Ba3Rh2 (R-3); r2SCAN meta-GGA; dNN(Rh–Rh) 2.76 Å; NN Ba–Rh separation 3.03 Å
intermetallic YScZn₄ (P6/mmm); r2SCAN meta-GGA; real part of the relative permittivity at 633 nm -6.7; imaginary permittivity ε″ at 633 nm 12
rubidium palladium plutonium telluride RbPdPuTe₃ (P2₁/m); r2SCAN+rVV10; avg. Bader charge (Rb) 0.79 e; avg. Bader charge (Pd) -0.21 e; avg. Bader charge (Pu) 1.59 e; avg. Bader charge (Te) -0.72 e
BaY2Si2O7F2 (P-1); r2SCAN meta-GGA; single-crystal elastic constant C45 7.9 GPa; single-crystal elastic constant C46 -3.7 GPa; single-crystal elastic constant C56 -7.6 GPa
intermetallic Hf₂Pd₃Au (P4mm); r2SCAN meta-GGA; shear modulus 66.6 GPa; elastic modulus 177 GPa; Poisson ratio 0.33; ρ 14.1 g/cc; bulk modulus B 175 GPa; universal anisotropy 0.86
intermetallic Sr₂CuAl (Amm2); r2SCAN meta-GGA (remark: metallic, and in good metals electrons carry most of the heat); bulk-to-shear modulus ratio 2.30; speed of sound (longitudinal) 3.64 km/s; transverse sound velocity 1.91 km/s; Debye velocity 2.14 km/s; ΘD 203 K; amorphous limit of the lattice thermal conductivity 0.42 W m⁻¹ K⁻¹
barium gallium bismuth arsenide Ba₂GaBiAs (P2₁/m); r2SCAN+rVV10; theoretical VBM–CBM gap 0.00 eV
vanadium tetraphosphide (VP₄) (C2/c); r2SCAN meta-GGA; electron effective mass m* 0.94 m_e
calcium magnesium silver nitride Ca₂MgAgN (P4/mmm); r2SCAN meta-GGA; modulus of the magnesium nuclear quadrupole coupling e²Qq/h 23.0 MHz; highest nuclear quadrupole resonance frequency of magnesium 6.91 MHz; main component Vzz of the EFG tensor at Ag 2.95 ×10²¹ V/m²; Ag quadrupolar asymmetry parameter ηQ 0.00; main component Vzz of the EFG tensor at N 3.46 ×10²¹ V/m²; N quadrupolar asymmetry parameter ηQ 0.00
Sc2NiGe2 (C2/m); r2SCAN meta-GGA; single-crystal elastic constant C11 198 GPa; single-crystal elastic constant C12 73.6 GPa; single-crystal elastic constant C13 68.0 GPa; single-crystal elastic constant C22 209 GPa; single-crystal elastic constant C23 73.9 GPa; single-crystal elastic constant C33 197 GPa
Ti3NbSn2C2 (P3m1); r2SCAN meta-GGA; main component Vzz of the EFG tensor at Nb 2.59 ×10²¹ V/m²; Nb quadrupolar asymmetry parameter ηQ 0.00; modulus of the niobium nuclear quadrupole coupling e²Qq/h 20.0 MHz; highest nuclear quadrupole resonance frequency of niobium 3.33 MHz
Ba3YInS6 (R-3c); r2SCAN+rVV10; shear modulus 31.1 GPa; elastic modulus 78.4 GPa; Poisson ratio 0.26; ρ 4.61 g/cc; bulk modulus B 54.6 GPa; universal anisotropy 0.21